First-principles data

Task: estimate the PBEsol on r2SCAN+rVV10 geometries result for a free-standing (001) film of 4 cation layers cut from θ (C2/m) Al2O3 (indexed on a 11.8 × 2.9 × 5.6 Å cell, bare) (remark: not checked against measurements).
Answer: energy of the crystal that it was cut from relative to the bulk α (corundum, R-3c) phase 94.7 meV per cation